Q: What does PET-OMat-S (machine-learned potential) give for Sc6Cu4AlIn (space group Fmmm)?
A: The V/N is 19 Å^3/atom.

Task: estimate the DFT-r2SCAN result for MnSi2 (space group Fm-3m).
Answer: crystal density 4.373 g/cm^3, mean distance to the closest neighbouring atom 2.393 Å, lattice parameter a 5.526 Å and average distance from the Mn site to its 8 nearest neighbors 2.393 Å
When MnSi2 (phase not stated) is measured, the density is 5.24 g/cm³ (286 K).

Task: estimate the DFT-r2SCAN result for FeCu3F7 (space group Cmmm).
Answer: ΔHf -1.8 eV atom⁻¹

Q: What does DFT-r2SCAN give for NbF4 (space group I4/mmm, no. 139) (remark: doubtful: the average over energy may be far from the value at the Fermi level itself, and can even change the other way)?
A: The average DOS within approximately ±0.2 eV of the Fermi level is 0.428 states/eV per atom.

Q: What does MACE-MPA-0 (machine-learned potential) give for TiFe2B4 (space group Immm)?
A: The V/N is 8 Å^3/atom.

Task: estimate the DFT-HSE06 result for Zn4InGaO7 (space group P63/mmc, no. 194).
Answer: calculated Eg 2.8 eV
Experimentally, Zn4InGaO7 (amorphous) has an optical gap of 2.85 eV (298 K, nominal target composition, film Zn content differs, Tauc plot).

Task: estimate the HISS result for NbAg7 (space group Fm-3m) (remark: doubtful: a missing or small moment may come from starting with too little spin, or none).
Answer: average DOS within approximately ±0.2 eV of the Fermi level 0.889 states/eV per atom

Task: estimate the DFT-r2SCAN result for Sc2Mn2CSi2 (space group C2/m, no. 12) (non-spin-polarized).
Answer: lattice parameter a 10.19 Å, unit-cell edge length b 3.680 Å, c 6.496 Å, crystal density 4.577 g/cm^3 and mean distance to the closest neighbouring atom 2.109 Å

Task: estimate the DSH result for C5H14ClN3 (space group P21/c, no. 14) (external pressure of 2 GPa).
Answer: calculated smallest direct gap 8.098 eV

Task: estimate the rev-vdW-DF2 result for 1T-TaS2 (space group P-3m1) (+2% uniaxial strain along [11-20], other dimensions held).
Answer: average DOS within approximately ±0.2 eV of the Fermi level 0.531 states/eV per atom, Fermi-surface average of vF 5.052 10⁵ m/s, elastic strain energy 3.792 meV/atom and uniaxial normal stress (compression negative) 3.179 GPa

Q: What does DFT-HSE06 give for palmierite-type Sr3V2O8 (under biaxial strain of +3% in the (0001) plane, other dimensions fixed)?
A: The calculated smallest direct gap is 5.478 eV, the elastic strain energy is 11.84 meV/atom and the average of the two in-plane principal stresses (tension taken as positive) is 4.478 GPa.
Experiment gives unstrained Sr3V2O8 (rhombohedral, R-3m) an optical gap of 3.85 eV (fundamental absorption boundary, optical absorption).

Q: What does PBEsol+DMFT give for Mo3S2Te4 (space group P3m1, no. 156) (at the lattice parameters of Sn3S2Te4)?
A: The largest persistent d-electron local moment in the paramagnet is 1.727 μ_B and the maximum instantaneous local moment of a d shell is 2.423 μ_B.